DFT results

HSE06 run on monoclinic Zn4HfSnO8 (space group P2/m, no. 10), neutral native oxygen interstitial, 28-atom supercell finished: computed largest energy gap near the Fermi level = 3.287 eV, computed energy of the lowest unoccupied state relative to the highest occupied state = 3.287 eV
PBEsol+DMFT run on cubic BaMoO3 finished: maximum long-time d-shell magnetic moment in the paramagnetic phase = 0.501 μ_B, largest instantaneous d-shell moment m_inst = 1.792 μ_B